DFT results

Task: estimate the ωB97M-V//ωB97X-D3(BJ) result for the gas-phase dissociation InMeBr⁺ → InMe⁺ + Br (remark: not checked against measurements).
Answer: dissociation energy D_0 2.79 eV

Q: What does ωB97M-V//ωB97X-D3(BJ) give for the gas-phase dissociation MeSO3H⁻ (in loosely held pieces) → CH3SO3 + H⁻ (parent molecule: methanesulfonic acid) (remark: not checked against measurements)?
A: The dissociation energy D_0 is 3.95 eV.

Q: What does ωB97M-V//ωB97X-D3(BJ) give for the gas-phase dissociation InCl3(NMe3)⁺ (in loosely held pieces) → InCl2(NMe3)⁺ + Cl (remark: not checked against measurements)?
A: The dissociation energy D_0 is 1.87 eV.

Q: What does ωB97M-V//ωB97X-D3(BJ) give for bond cleavage in isolated ReH⁻ to give Re + H⁻ (remark: not checked against measurements)?
A: The dissociation energy D_0 is 2.08 eV.

Task: estimate the ωB97M-V//ωB97X-D3(BJ) result for the gas-phase dissociation CF3CH2OCF2CHF2⁻ (in loosely held pieces) → CHF2CF2OCH2 + CF3⁻ (parent molecule: 1,1,2,2-tetrafluoroethyl 2,2,2-trifluoroethyl ether) (remark: not checked against measurements).
Answer: dissociation energy D_0 3.11 eV

Task: estimate the ωB97M-V//ωB97X-D3(BJ) result for the gas-phase dissociation Se(iPr)Cl⁻ → SeCl⁻ + iPr (remark: not checked against measurements).
Answer: dissociation energy D_0 1.59 eV

Task: estimate the ωB97M-V//ωB97X-D3(BJ) result for loss of Cl⁺ from gas-phase AlCl₂(OH₂)⁺ leaving neutral AlCl(OH₂) (remark: not checked against measurements).
Answer: dissociation energy D_0 10.13 eV

Task: estimate the ωB97M-V//ωB97X-D3(BJ) result for the gas-phase dissociation IrCp(C2Me2)⁻ → Ir(C2Me2) + Cp⁻ (C2Me2: 2-butyne) (remark: not checked against measurements).
Answer: dissociation energy D_0 3.16 eV

Q: What does ωB97M-V//ωB97X-D3(BJ) give for the gas-phase dissociation Hf(NMe2)3(OMe)⁺ → Hf(NMe2)2(OMe) + NMe2⁺ (remark: not checked against measurements; a ground state's spin is unsure; the ion is taken intact, though it has a lower isomer)?
A: The dissociation energy D_0 is 5.90 eV.

Q: What does ωB97M-V//ωB97X-D3(BJ) give for the gas-phase unimolecular decomposition of the Ir(CO)₃ cation to the Ir(CO)₂ cation and neutral CO (remark: not checked against measurements; a ground state's spin is unsure)?
A: The dissociation energy D_0 is 2.15 eV.

Q: What does ωB97M-V//ωB97X-D3(BJ) give for the gas-phase dissociation GeMeBr⁺ → GeBr⁺ + CH3 (remark: not checked against measurements)?
A: The dissociation energy D_0 is 1.28 eV.

Q: What does ωB97M-V//ωB97X-D3(BJ) give for the gas-phase dissociation V(NEtMe)3⁺ (rearranged) → V(NEtMe)2⁺ + NEtMe (remark: not checked against measurements)?
A: The dissociation energy D_0 is 2.93 eV.